When the transition state in the aqueous cleavage of the Si-O bond of Si(CH3)3-OSi(OH)3 (a cluster model of a silylated oxide or low-k film) by H3PO4 (3 further explicit waters, etchant at 1 mol/L, direct path with no adduct; at this point: Si-O forms, Si-O breaks and H transfer) is calculated with ωB97M-V/SMD//B3LYP-D4, the Si-O Wiberg bond order (bond to the leaving group) is 0.36, the intrinsic atomic orbital charge on the central Si is 1.49 e, the intrinsic atomic orbital charge on the leaving O is -0.95 e and the Si-O Wiberg bond order (forming bond) is 0.35.

When the aqueous cleavage of the In-N bond of In(OH)F(H2O)-NHIn(OH)2(H2O) (a cluster model of InN) by HF2⁻ (3 further explicit waters, etchant at 1 mol/L, a path on which the metal first binds the new group) is calculated with LC-ωPBE-D3(BJ)/SMD//B3LYP-D4 (remark: this method missed its lab check; the metal has fewer neighbors than in many solids, so may react far more easily than its film; the metal may hold too few waters; ωB97M-V's barriers on metals are below measured ones; forms with a further bridge, which can be much lower, were left out), the Gibbs energy barrier at 25 °C (largest rise from the reactants or any minimum reached first) is 73.6 kJ/mol and the log10 of the Eyring rate per bond in s⁻¹ (25 °C, 1 mol/L of etchant) is -0.1.

When the vapor-phase oxidative addition (OA) step Pt(CH<sub>3</sub>)<sub>2</sub>(CO) + Si<sub>2</sub>H<sub>6</sub> → Pt(SiH<sub>3</sub>)<sub>2</sub>(CH<sub>3</sub>)<sub>2</sub>(CO) is calculated with PW6B95-D3(BJ)//ωB97X-D3(BJ) (remark: the same calculation in ωB97M-V missed its lab check on transition metals' reaction enthalpies; a species has a lower, rearranged form; the bond is only partly broken in the product), the reaction enthalpy at 298 K is -104.0 kJ/mol.

We ran transition-state theory on optB88-vdW//r2SCAN+rVV10 on the reaction C4H12NOSi* + H2 → C4H13NOSi + H* at a full inhibitor layer of bis(dimethylamino)dimethylsilane (bound by SiMe2(NMe2)2 + H* → SiC4H12N* + C2H7N; 1.7 per nm²) on a-HfO<sub>2</sub> slab with 6.7 surface OH per nm² (1.19 nm² cell, gas at 10 Pa) (remark: r2SCAN+rVV10 missed its lab check on layers' densities and losses; one patch of a glass that a learned potential made) and found that its log10 of the net rate per site in s⁻¹, ignoring competing reactions (150 °C) is -23.3, its log10 of the net rate per site in s⁻¹, ignoring competing reactions (250 °C) is -17.2, its log10 of the net rate per site in s⁻¹, ignoring competing reactions (350 °C) is -13.1 and its log10 of the net rate per site in s⁻¹, ignoring competing reactions (450 °C) is -10.2.

When the gas-phase ligand exchange Ta(CH3O)5 + AlH3 → TaH(CH3O)4 + AlH2(CH3O) is calculated with ωB97M-V//ωB97X-D3(BJ) (remark: not checked against measurements), the reaction enthalpy at 298 K is -9.7 kJ/mol, the Gibbs energy of reaction at 100 °C and 1 bar is -19.5 kJ/mol, the Gibbs energy of reaction at 200 °C and 1 bar is -22.2 kJ/mol, the Gibbs energy of reaction at 300 °C and 1 bar is -24.8 kJ/mol and the Gibbs energy of reaction at 400 °C and 1 bar is -27.4 kJ/mol.

We ran RPBE//rev-vdW-DF2 on the reaction AlH3I* + ScI2* → AlH2I* + ScHI2* on Al/Sc-terminated Al3Sc(111) (remark: this method puts whole depositions too far uphill; a pose with a barely broken bond is lower) and found that its reaction energy (each species adsorbed separately) is -0.48 eV.

When the gas-phase reaction Al(CH3CH(CH3)O)(CH3)2 + Si(NH2)4 → Al(NHSi(NH2)3)(CH3)2 + CH3CH(CH3)OH (second reactant: a molecular model of an amino group; surface modeled: silicon nitride) is calculated with transition-state theory with Eckart tunneling on ωB97M-V//ωB97X-D3(BJ) (remark: not checked against measurements; overstated, as the saddle lies below the reactants), the log10 of the rate constant in cm³ molecule⁻¹ s⁻¹ (100 °C, high-pressure limit) is -12.5, the log10 of the rate constant in cm³ molecule⁻¹ s⁻¹ (200 °C, high-pressure limit) is -13.3, the log10 of the rate constant in cm³ molecule⁻¹ s⁻¹ (300 °C, high-pressure limit) is -13.8 and the log10 of the rate constant in cm³ molecule⁻¹ s⁻¹ (400 °C, high-pressure limit) is -14.1.

When O-deficient site (V_O) with added S close to the a-SiO<sub>2</sub>/a-InGaZnO<sub>4</sub> interface (0.8 Å into the amorphous InGaZnO4 from interface 1) is calculated with r2SCAN (remark: one site in one model; a metastable level in HSE06; the glass itself may hold the carrier; includes a wider rearrangement of the stack; an unsure charge correction; the same calculation in HSE06 missed its lab check), the transition level above valence band of amorphous InGaZnO4 (+4/+3) is 0.87 eV.

When gaseous MoHCl3 (name: trichlorohydridomolybdenum) is calculated with binary-encounter-Bethe (BEB) theory on Hartree-Fock orbitals with an ωB97M-V threshold (remark: not checked against measurements; Hartree-Fock's electronic state may differ from DFT's), the peak total electron-impact ionization cross section is 13.6 Å² and the electron energy at the peak of the ionization cross section is 73 eV.

We ran rev-vdW-DF2 on CH<sub>3</sub>CH<sub>2</sub>CH<sub>2</sub>* → CH<sub>3</sub>CH<sub>2</sub>CH* + H* on the Ni/Si-terminated NiSi(010) surface (lattice parameters b < a < c) (remark: this method missed its lab check) and found that its activation barrier from the adsorbed reactant is 1.31 eV.

When the reaction SiCl3OCH(CH2N(CH3)2)(CH3)* → SiCl2OCH(CH2N(CH3)2)(CH3)* + Cl* on Si-terminated NiSi2(111) is calculated with r2SCAN+rVV10//rev-vdW-DF2 (remark: not checked against measurements), the reaction energy (each species adsorbed separately) is -0.95 eV.

When an O atom (bonded to 4 In; 3.58 Å from the defect) at interstitial H (charge -1; as a hydroxyl; nearest metals Ga at 2.4 Å, Ga at 2.5 Å, In at 2.7 Å, Ga at 2.8 Å and In at 3.0 Å) in non-crystalline In-Ga oxide of metal composition In:Ga = 3:1 is calculated with r2SCAN (remark: such values missed their lab check; a learned potential made the glass; it may ionize in a larger cell; metals trap two of the electrons, and in HSE06 such forms are almost never as stable as charge +1; includes a lasting rearrangement of the glass; the sign means little, as η is near 1), the quadrupole coupling C_Q of ¹⁷O is -2.15 MHz and the field-gradient asymmetry η is 0.90.

When a surface O atom (bonded to H and Al, and to Al of the adsorbate; donating 2 H bonds to O; 0.2 Å above the adsorbate-free surface's top heavy atom) beside the adsorbed product of the step O-H* + O-AlEt2* → (O)2AlEt* + C2H6 (earlier: AlEt3 monomer binds at O-H and loses Et as C2H6) on hydroxylated α-Al<sub>2</sub>O<sub>3</sub>(0001) slab carrying 15.3 bridging OH groups per square nanometer of surface (coverage 0.73 per nm²) is calculated with PBEsol ΔSCF on r2SCAN+rVV10 geometries (remark: its lab check passed, but had no case like this; the product may have lower forms), the core-level O 1s binding energy (from the vacuum level of the adsorbate-free surface, calibrated to one measured line) is 536.22 eV and the core-level O 1s binding-energy shift (relative to the substrate's own line) is 1.88 eV.

When wurtzite-type AlN with magnesium substituted on 16.7% and tantalum on 8.33% of the cation sites ((0001) film at +1% biaxial strain, one quasi-random Al36Mg8Ta4N48 cell) is calculated with r2SCAN+rVV10 (remark: this method missed its lab check), the electromechanical coupling kt² is 15.2 %.

When tetrakis(dimethylamido)zirconium adsorbed on a full inhibitor layer of bis(dimethylamino)dimethylsilane (bound by SiMe2(NMe2)2 + H* → SiC4H12N* + C2H7N; 2.1 per nm²) on a-SiO<sub>2</sub> slab with 4.1 surface OH per nm² (1.45 nm² cell, gas at 10 Pa) is calculated with transition-state theory on ωB97M-V//r2SCAN+rVV10 (remark: not checked against measurements; one patch of a glass that a learned potential made; the slab has a lower form; with estimated vibrations), the log10 of the equilibrium fractional coverage by the intact molecule, ignoring reactions (250 °C) is -8.1.

We ran rev-vdW-DF2 on NH<sub>2</sub>-covered Co/Si-terminated CoSi(100) (1.17 nm² cell) (remark: the surface itself rearranges) and found that its work function (8.5 per nm²) is 2.66 eV, its mean Bader charge per adsorbate (8.5 per nm²) is -0.67 e, its work function (10.2 per nm²) is 2.83 eV, its mean Bader charge per adsorbate (10.2 per nm²) is -0.65 e, its work function (11.1 per nm²) is 2.92 eV and its mean Bader charge per adsorbate (11.1 per nm²) is -0.66 e.

When the initial uptake of MoOF4 after the inhibitor acetylacetone (enol) (100 Pa; a full layer wherever it stays) on clean TiN(100) versus amorphous SiO<sub>2</sub> with a surface OH density of 4.1 per nm² (precursor at 10 Pa) is calculated with transition-state theory on optB88-vdW//r2SCAN+rVV10 (no better than guessing on published processes) (remark: r2SCAN+rVV10 missed its lab check on sticking probabilities; first steps on ideal surfaces, not a film's selectivity; one patch of a glass that a learned potential made; the limits are for a further step that takes 1 s or no time; the slab has a lower form; this approach missed its lab check on selectivity; uptake on TiN(100) may be too low), the lower limit of log10 of the uptake rate on TiN(100) over that on SiO2 (250 °C) is -6.7, the lower limit of log10 of the uptake rate on TiN(100) over that on SiO2 (400 °C) is -8.3, the lower limit of log10 of the uptake rate on TiN(100) over that on SiO2 (550 °C) is -9.3, the upper limit of log10 of the uptake rate on TiN(100) over that on SiO2 (250 °C) is 0.1, the upper limit of log10 of the uptake rate on TiN(100) over that on SiO2 (400 °C) is -5.3 and the upper limit of log10 of the uptake rate on TiN(100) over that on SiO2 (550 °C) is -4.4.

When wurtzite Al0.67Sc0.33N with Y on 8.33% of the cation sites ((0001) film at +3% biaxial strain, one quasi-random Al28Sc16Y4N48 cell) is calculated with r2SCAN (remark: the same calculation in r2SCAN+rVV10 missed its lab check; functionals disagree widely), the electromechanical coupling kt² is 38.1 %.

When hydrogen adsorption system on fcc aluminum (100) with one adsorbed atom per cell (128 Å² surface cell) is calculated with r2SCAN + Boltzmann transport (remark: this method missed its lab check), the diffuseness 1 - p of electron scattering (share of drift momentum lost, 0 if specular) is 0.170, the added resistivity times thickness per surface of a thick film is 1.92 μΩ cm nm, the diffuse-scattering cross-section per defect is 12.3 Å² and the rise in resistivity times thickness over the clean surface's, scaled to one defect per nm² is 1.39 μΩ cm nm.

When H at an interstitial site paired with an O monovacancy in InGaZnO<sub>4</sub> (indium gallium zinc oxide) (space group P2/m) (with its cations ordered, in its lowest form at each charge) is calculated with HSE06 (remark: not checked against measurements), the change in formation energy at a hydrostatic volume change of -1.5% (charge +1, Fermi level at the valence band top) is 4 meV, the change in formation energy at a hydrostatic volume change of +1.5% (charge +1, Fermi level at the valence band top) is -9 meV, the change in formation energy at -2% biaxial strain in the (001) plane (charge +1, Fermi level at the valence band top) is -159 meV, the change in formation energy at +2% biaxial strain in the (001) plane (charge +1, Fermi level at the valence band top) is 122 meV, the change in formation energy at -1% strain under uniaxial stress along [100] (charge +1, Fermi level at the valence band top) is -8 meV and the change in formation energy at +1% strain under uniaxial stress along [100] (charge +1, Fermi level at the valence band top) is 5 meV.

We ran scalar-relativistic PBE0 on the titanium–gallium neutral-atom pair in isolation (lowest electronic state found, head-on collision, by centre-of-mass energy) (remark: not checked against measurements) and found that its distance of closest approach (at 1000 eV) is 0.525 Å and its distance of closest approach (at 3000 eV) is 0.364 Å.

When the band of the antisymmetric N-H stretch of NH2 bonded to N and Ru (one mode per cell) at the reacting site after the step N2H4 → NHNH2* + H* (N2H4 dissociates at a bond to H) on bare Ru(0001) surface (1.0 nm² cell) is calculated with rev-vdW-DF2 (remark: not checked against measurements; the product may have lower forms), the infrared intensity (per cell, field normal to the surface) is 0.0 km/mol.

When one Cl2 molecule in carbon-doped oxide (SiCOH) with one CH3 for every three Si (amorphous Si<sub>30</sub>C<sub>10</sub>O<sub>55</sub>H<sub>30</sub> model) (at one cell's bottleneck, centred 0.96 Å from the nearest atom of the undisturbed glass, closest contact Cl to H 2.58 Å) is calculated with r2SCAN+rVV10 (remark: the glass is a bond-switching model; a lower path may be missing), the length of the hop over the barrier is 1.8 Å, the largest net move of an atom of the glass in the hop over the barrier is 1.1 Å, the barrier of that single hop from its shallower side (at coarser settings) is 0.08 eV and the barrier of that single hop from its deeper side (at coarser settings) is 0.18 eV.

We ran PBEsol on β′-AgZn (r2SCAN structure) and found that its mean Fermi velocity is 14.8 ×10⁵ m/s.